Formula	Space group	Case	Theory	Density of states within about 0.4 eV of the Fermi energy [states/eV per atom]
CrMo4Ta3	P4/mmm	-	DFT-PBEsol	0.588
Bi4BaO6Br2	I4/mmm	Va_{O}[0] (next to 4 Bi), 26-atom cell	HSE06+D3(BJ)	0.039
GaInNAs	Pmm2	-	DFT-PBEsol	0.230
Y2LaPS2	P1	-	N12	0.450